DFT results

Q: What does MACE-MPA-0 (machine-learned potential) give for tetragonal ordered Si0.75Ge0.25O2 (P-4m2, tetragonal) (remark: doubtful: the cell and its end members may not have kept one structure)?
A: The energy of mixing from SiO2 and GeO2 in the Fd-3m structure is 5.188 meV/atom.

Task: estimate the DFT-PBE result for tetragonal ordered Si0.5Ge0.5O2 (I-4m2, tetragonal).
Answer: energy of mixing from SiO2 and GeO2 in the Fd-3m structure 5.088 meV/atom